Computed values

formula  case  functional  remark  ground-state QTAIM charge of Al [e]  final-state Bader charge of Al, including the core-hole charge [e]
OH-terminated amorphous Al2O3 (7.2 OH nm⁻²)  surface Al atom (bonded to 4 O, and to O of the adsorbate; 1.8 Å below the adsorbate-free surface's top heavy atom) beside reacted MeSO3H (split into CH3O3S (on Al) and H (on O)), coverage 0.90 per nm²  r2SCAN on r2SCAN+rVV10 geometries  one small patch, and a learned potential made the glass; the surface is metastable, as it has a lower form; other products may be lower  2.53  2.98